DFT results

1. TiCo2Al (Fm-3m), in the unit cell of TiPt2Al: TM magnetic moment 0.25 Bohr magnetons per atom; vs experimental value: unstrained TiCo2Al (L2_1, Fm-3m): saturation moment per atom 0.175 μB
2. Zr3Pd2Ni2Bi2P2 (Pm): PET-OMat-S (machine-learned potential) (remark: without LO-TO splitting) top zone-centre optical mode 353 cm⁻¹
3. Ag2MnI6 (Fm-3m): r2SCAN formation enthalpy -0.18 eV/atom
4. ZrMnIr (Imma), +1.5% biaxial strain in the (001) plane: PBEsol electronic density of states near the Fermi level (within about 0.2 eV) 1.005 states/eV per atom, largest local spin magnetic moment μ_spin 2.259 μ_B, strain-induced change in total energy 6.889 meV/atom, mean in-plane normal stress in the tension-positive convention 4.745 GPa
5. Ti2BiSb3 (Fmm2): r2SCAN formation enthalpy -0.35 eV/atom
6. Y2GeBr2 (P-3m1), in the unit cell of La2GeBr2: HSE06+D3(BJ) computed energy gap 1.08 eV
7. La2ZnPtO6 (P21/c): MACE-MPA-0 (machine-learned potential) (remark: without LO-TO splitting) top zone-centre optical mode 569 cm⁻¹
8. Ni3CuAl2 (P3m1): WC electronic density of states near the Fermi level (within about 0.2 eV) 0.716 states/eV per atom